First-principles data

With HISS, we obtain for Co2FeB (Pnma, No. 62) a theoretical band gap of 0.00 eV.

Calculations on the (110) facet of TiZr2Mg2 (I4/mmm, No. 139) (6.4-Å-thick slab) with HSE06 yield a theoretical band gap of 0.00 eV.

Calculations on Ga5N3As2 (C2) with AK13 yield a theoretical band gap of 1.15 eV.

With PBEsol, we obtain for the (110) facet of Al5NiRh2Ru2 (P4mm, No. 99) (6.3-Å-thick slab) a theoretical band gap of 0.00 eV.

Calculations on a (100) slab of LiKS (t ≈ 13 Å, outermost K atoms replaced with Rb) with PBEsol yield a theoretical band gap of 2.43 eV.

Calculations on the (10-10) facet of ZnPtSr (P-62m, No. 189) (18.8-Å-thick slab) with PBEsol yield a theoretical band gap of 0.00 eV.

Calculations on the (010) facet of TlHClBr (Cm, No. 8) (15.0-Å-thick slab) with HSE06 yield a theoretical band gap of 4.39 eV.

With HISS, we obtain for the (010) surface of YHOS (P21/m) (5.8 Å film) a theoretical band gap of 4.06 eV.

With HSE06, we obtain for the (10-10) facet of Ga3AuLa3Ge2 (P-62m, No. 189) (12.6-Å-thick slab) a theoretical band gap of 0.00 eV.

With vdW-DF2, we obtain for CrMnAl2 (P4mm) a theoretical band gap of 0.00 eV.

Calculations on the (11-20) surface of Mg2PtAl (P63/mmc) (10.9 Å film) with HSE12 yield a theoretical band gap of 0.00 eV.

With optPBE-vdW, we obtain for SrGa5 (P6/mmm) a theoretical band gap of 0.00 eV.

Calculations on the (110) surface of Ti2TaBi (P4/mmm) (7.4 Å film) with HISS yield a theoretical band gap of 0.00 eV.

With HISS, we obtain for the (010) facet of NaO2Br (P21/c, No. 14) (5.7-Å-thick slab) a theoretical band gap of 4.51 eV.

With HSE06, we obtain for the (10-10) facet of Al3ZnSc3Ge2 (P-62m, No. 189) (5.9-Å-thick slab) a theoretical band gap of 0.00 eV.

With HSE06+D3, we obtain for BSeS (P-1, No. 2) a theoretical band gap of 2.84 eV.